Simulation summary

With r2SCAN+rVV10, we obtain for a freestanding Hf0.5Zr0.5O2 membrane with (001) faces and 6 cation layers, derived from the polar oIII polymorph (Pca2_1) (polar axis c, Hf and Zr in alternate planes, 1×2 cell, with 2 × (OH⁻ added on the positive face and H⁺ added on the negative face), doped with 1 Be for Hf and 1 O vacancy per 53 Å² cell, dopants in the middle layers) (remark: not checked against measurements; the doped film is only metastable) an avg. effective CN of Be of 3.3, an average Be bond length of 1.609 Å, an average atoms-in-molecules (AIM) charge on beryllium of 1.74 e, a shortest Be–vacancy distance d(Be–V_O) of 5.64 Å and an average change in bond vectors far from the dopants of 0.11 Å.
Calculations on a freestanding anatase (I41/amd) TiO2 (101) slab with 6 cation layers (2×1 cell, bare, doped with 1 Be for Ti and 1 O vacancy per 39 Å² cell, dopants in the second cation layer) with r2SCAN+rVV10 (remark: not checked against measurements) yield an avg. effective CN of Be of 4.0, an average Be bond length of 1.657 Å, an average atoms-in-molecules (AIM) charge on beryllium of 1.74 e, a shortest Be–vacancy distance d(Be–V_O) of 2.11 Å and an average change in bond vectors far from the dopants of 0.01 Å.